DFT results

In2PdCa (Cmcm, No. 63) by r²SCAN → critical temperature T_c (Coulomb pseudopotential μ* = 0.10) 0.11 K, critical temperature T_c (Coulomb pseudopotential μ* = 0.16) 0.00 K